First-principles data

Formula	Symmetry	Case	Theory	Remark	Surface energy [J/m2]
PtAuSn4	P4/mmm	(101) surface, 11.4 Å film	N12	doubtful: it includes the strain energy of another functional's geometry	0.46
Fe11Si	Cmmm	(010) surface, 17.7 Å film	MACE-MPA-0 (machine-learned potential)	-	2.50
InAuCuBi	P3m1	(11-20) surface, 4.3 Å film	DFT-PBEsol	-	0.75
Fe4Pt	I4/m	(110) surface, 4.6 Å film	DFT-HSE06	doubtful: it includes the strain energy of another functional's geometry	2.22
Ta₄TiW₅	P4/mmm	(101) facet, 9.4 Å slab	PET-MAD-S 1.6 (machine-learned potential)	-	3.42
C₂MoSi	R3m	(11-20) facet, 6.2 Å slab	DFT-PBEsol	-	2.11
CdZr	P4/nmm	(110) facet, 6.5 Å slab	DFT-r2SCAN	-	1.46
Au₂InLa₃Mg₃	P-62m	(10-10) facet, 6.5 Å slab	DFT-HSE06	doubtful: it includes the strain energy of another functional's geometry	1.02